First-principles data

Task: estimate the GGA-PBEsol result for Pb$_6$SSe$_2$Te$_3$ in C2/m, monoclinic.
Answer: theoretical lowest direct band-gap energy E$_{dir}$ 0.427 eV

Q: What does r²SCAN0 give for CdZnGeO$_4$ in Imma, orthorhombic ((010) in-plane biaxial strain of +1.5%, no out-of-plane cell relaxation)?
A: The theoretical lowest direct band-gap energy E$_{dir}$ is 3.669 eV.

Task: estimate the PBE0 result for La$_3$Ti$_2$N$_3$O$_4$ in I$\bar{4}$m2, tetragonal ((001) plane strained biaxially by -3%).
Answer: theoretical lowest direct band-gap energy E$_{dir}$ 3.213 eV

Q: What does WC give for ScPbAsBr$_2$ in P$\bar{6}$m2, hexagonal (keeping the ScPbPBr$_2$ lattice)?
A: The theoretical lowest direct band-gap energy E$_{dir}$ is 1.009 eV.

Q: What does PBE0@PBE give for CdHgZr2S6 in R32 (+1.6% biaxial strain in the (0001) plane, other dimensions held)?
A: The theoretical lowest direct band-gap energy E$_{dir}$ is 2.919 eV.

Task: estimate the GW (G0W0@PBE) result for moissanite-6H (SiC) (P63mc starting geometry).
Answer: theoretical lowest direct band-gap energy E$_{dir}$ 4.093 eV
Experiment gives SiC (3C, F-43m) a smallest direct gap of 6.0 eV (298 K).

Q: What does HSE03 give for an atomically thin sheet of SnGePCl?
A: The theoretical lowest direct band-gap energy E$_{dir}$ is 1.634 eV.

Q: What does HSE06@PBE give for Ge$_2$Al$_2$O$_5$ in P$\bar{3}$m1, trigonal (keeping the Ge$_2$Ga$_2$O$_5$ lattice)?
A: The theoretical lowest direct band-gap energy E$_{dir}$ is 1.685 eV.

Q: What does LDA+U give for TiSn$_2$SiO$_8$ in P$\bar{1}$, triclinic (keeping the TiSn$_2$GeO$_8$ lattice)?
A: The theoretical lowest direct band-gap energy E$_{dir}$ is 1.839 eV.

Task: estimate the GGA-PBEsol result for InGa2AlAs4 in P-4m2 (-2.4% uniaxial strain along [100]).
Answer: theoretical lowest direct band-gap energy E$_{dir}$ 0.298 eV

Q: What does r²SCAN give for SnGeS$_3$Se in P1, triclinic ((001) plane strained biaxially by +1.5%)?
A: The theoretical lowest direct band-gap energy E$_{dir}$ is 2.374 eV.

Task: estimate the GGA-PBE result for GaAl3PSbAs2 in Amm2 (+3.6% biaxial strain in the (001) plane).
Answer: theoretical lowest direct band-gap energy E$_{dir}$ 0.476 eV

Task: estimate the HSE06@PBE result for MgGeSn$_2$N$_4$ in C2, monoclinic (under +3% shear between [001] and [010]).
Answer: theoretical lowest direct band-gap energy E$_{dir}$ 1.512 eV

Q: What does HSE06@PBE give for In2GaAlO6 in P-6m2?
A: The theoretical lowest direct band-gap energy E$_{dir}$ is 3.500 eV.

Q: What does GGA-PBEsol give for K2ZnZrSe4 in F-43m?
A: The theoretical lowest direct band-gap energy E$_{dir}$ is 1.308 eV.

Q: What does PBE+D3(BJ) give for BiSbSe$_3$ in Cm, monoclinic (remark: doubtful: the gap is so narrow that the bands may be crossed or inverted)?
A: The theoretical lowest direct band-gap energy E$_{dir}$ is 0.150 eV.